Computed values

Within r2SCAN meta-GGA, Li$_3$Ta$_8$Ru$_3$Ir$_5$Sn$_3$Ge$_5$(10$\bar{1}$1) surface [R3m] (remark: may be polar) is found to have a surface energy σ of 1.96 J m-2.
Within r2SCANh, CuZn$_7$Ge$_8$O$_{23}$F [Pm] (spin-unpolarized) is found to have a cell volume per atom of 9.2 Å^3/atom.
Within r2SCAN meta-GGA, ZnBe$_3$Te$_4$ [P$\bar{4}$3m] is found to have a hydrogenic donor binding energy of 57.1 meV, an effective Bohr radius of a hydrogenic donor of 14.3 Å and an ε$_{static}$ (point-charge screening) of 8.8.
Within r2SCAN+rVV10, SiP$_2$O$_7$NH$_3$ [P3] is found to have a K$_0$ of 65 GPa.
Hf7Zr8WO32 [I-42m] was studied in r2SCAN meta-GGA, where its K$_0$ equals 188 GPa.
YMgAlGeO$_6$(22$\bar{1}$) surface [P2$_1$/c] was studied in r2SCAN meta-GGA, where its IP equals 6.62 eV.
Within r2SCAN meta-GGA, IrAs$_2$(101) surface [Fdd2] (remark: may be polar) is found to have a surface energy σ of 1.28 J m-2.
Within r2SCAN meta-GGA, Ni$_2$CoGa [I4/mmm] is found to have a rigidity modulus of 80 GPa and an E of 211 GPa.
Within r2SCAN meta-GGA, Mo36N19 [C2/m] is found to have a ρ$_{calc}$ of 9.46 g cm⁻³, a formation energy ΔE$_{cp}$ relative to the most competing phases of 5 meV atom⁻¹, an E$_{coh}$ of 5.71 eV per atom and a D(E$_F$) of 0.63 per eV per atom.
Within r2SCAN+U, NiTi(PO4)2 [C2/m] is found to have a cell volume per atom of 10.8 Å^3/atom.
The (131) surface of Hf2ZrAlN [Cmcm] was studied in r2SCAN meta-GGA, where its surface energy σ equals 2.19 J m-2.
Within r2SCAN+U, CsCoSiO$_4$ [Pna2$_1$] is found to have an enthalpy of formation of -2.21 eV per atom.